First-principles data

Q: What does PBEsol+U give for an O atom occupying a F lattice site (next to 2 Li and 2 Mn) in lithium manganese fluoride Li2MnF5 [P-1, triclinic] (1 of 20 replaced)?
A: The net spin magnetisation per cell is 1 μ_B and the largest single-site spin moment (m_max) is 3.771 μ_B.

Q: What does PET-OMat-S (machine-learned potential) give for MgScZr [I4mm]?
A: The mean atomic volume is 23.4 Å³ per atom.

Task: estimate the r2SCAN result for the La-Y-Pt-Cu compound LaY3PtCu3 [Pmm2, orthorhombic].
Answer: average distance between La and its 7 nearest neighbours 3.037 Å

Q: What does r2SCAN give for Ta substituting for Zr (15-fold site) in MgZr3N [Cmcm] (1 in 18)?
A: The cell parameter a is 3.310 Å, the b-axis length is 12.21 Å, the unit-cell edge length c is 9.150 Å, the ⟨dNN⟩ (dopant site, 2-fold coordination) is 2.250 Å and the per-atom volume change ΔV/V0 is -0.982 %.

Q: What does PBE0 give for a Ru atom occupying a Sn lattice site in strontium tin oxide [Imma, orthorhombic] (1 of 6 replaced)?
A: The net spin magnetisation per cell is 2 μ_B and the largest single-site spin moment (m_max) is 1.347 μ_B.

Q: What does PBEsol give for the (10-10) face of Ta-Nb compound Ta2Nb [P-3m1, trigonal] (12.0 Å thick)?
A: The WF is 3.93 eV.

Q: What does r2SCAN give for Y6Ga2Al [P-62m]?
A: The mean atomic volume is 26.9 Å³ per atom.

Task: estimate the PET-MAD-S 1.6 (machine-learned potential) result for the strontium zinc antimonide Sr2ZnSb2 [Cmc21, orthorhombic].
Answer: formation energy -1.02 eV atom⁻¹

Q: What does PBEsol give for the (010) surface of Ba2Au6AgZn [C2/m] (10.3 Å film)?
A: The electronic density of states near the Fermi level (within about 0.2 eV) is 0.399 states/eV per atom.

Task: estimate the vdW-DF-C09 result for a thin (001)-oriented layer of V-Fe-Pt compound VFe2Pt2 (~8 Å slab cut parallel to {110} of the tetragonal parent structure, with Pd occupying the outermost Pt sites) (remark: doubtful).
Answer: total magnetic moment per atom 0.79 μB/atom

Task: estimate the HSE06 result for a neutral Cu vacancy (4-fold site) in calcium copper zinc germanide Ca2Cu3ZnGe4 [P-4m2, tetragonal] (simulation box of 30 atoms).
Answer: electronic density of states near the Fermi level (within about 0.4 eV) 0.289 states/eV per atom

Q: What does r2SCAN give for ScZr5Rh6 [Cmmm]?
A: The mean atomic volume is 17.5 Å³ per atom.